| Crystal | Symmetry | Case | Method | Density of electronic states g(E) within roughly 0.4 eV on either side of the Fermi level [states/eV per atom] |
|---|---|---|---|---|
| Mg3PtPd2Zn3 | P-62m | neutral O interstitial, 27-atom cell | PBEsol | 0.302 |
| Au3Cu5Sn8 | P3m1 | - | PBEsol | 0.342 |